DFT results

At the HSE level, a neutral Cu interstitial in MgC2O4 (space group P21/c) (28-atom cell) shows a calculated HOMO-LUMO gap of 0.000 eV.
At the GW (G0W0@r2SCAN) level, a neutral Se vacancy (site 1 of 2) in Cu2ZnSiSSe3 (space group P1) (40-atom cell) shows a calculated HOMO-LUMO gap of 0.890 eV.
According to GGA-PBEsol, Hg7STe6 (space group I-4m2, no. 119) has a calculated HOMO-LUMO gap of 0.000 eV.
According to DFT-LDA, a neutral In vacancy (next to 2 As and 2 P) in In3Ga5P5As3 (space group Pmm2) (32-atom cell) has a calculated HOMO-LUMO gap of 0.000 eV.
At the WC level, P substituting for S (3-fold site) in Ag2Cr2SiS6 (space group C2/m) (1 in 18) (remark: not the ground state) shows a calculated HOMO-LUMO gap of 0.131 eV.
At the CAM-B3LYP level, Hf4O (space group R-3, no. 148) shows a calculated HOMO-LUMO gap of 0.099 eV.
At the HSE level, a substitutional P impurity at the N site (site 4 of 4) in Ta7NbN8 (space group C2, no. 5) (1 of 24 replaced) shows a calculated HOMO-LUMO gap of 0.000 eV.
At the HSE level, a neutral Ru-on-Al antisite (site 1 of 2) in Ba2RuAlO6 (space group R-3m, no. 166) (cell size N_atoms = 40) (remark: not the ground state) shows a calculated HOMO-LUMO gap of 0.000 eV, a net magnetic moment of the simulation cell (spin only) of 13 μ_B and a largest on-site spin moment of 2.053 μ_B.